DFT results

DD-RSH-CAM gives a Ru interstitial defect (Ru_{i}) in Te-I (remark: an unsure finite-size correction; a lower state may be missing; a charge may not be stable; this method missed its lab check on levels) a ZPL energy for electron capture by the +1 charge state of 0.26 eV, a Franck–Condon relaxation energy on electron trapping by the +1 charge state of 0.08 eV, an emission peak energy for radiative electron capture in charge state +1 of 0.18 eV and a PL FWHM (300 K, electron capture, initial charge +1) of 0.15 eV.